Computed values

crystal & system & functional & remark & lowest segregation energy, referenced to a substitutional site in bulk CuAl$_{2}$ (negative values favour segregation) [eV] \\
\hline
Cu-site Mn at the symmetric tilt grain boundary with (101) boundary plane and [010] tilt axis in θ-CuAl$_{2}$ & solute coverage of one atom per 0.92 nm² & RPBE & not checked against measurements; a lower structure of the clean boundary exists & -0.08 \\